crystal; symmetry; system; functional; remark; pair binding energy (positive when binding is favorable) [eV]
Mo; Im-3m; Ta-C pair (Ta on Mo's site and interstitial C), 108-site supercell, 3.53 Å apart, sharing 2 host neighbours, C beside 6 Mo; r²SCAN; not checked against measurements; 0.051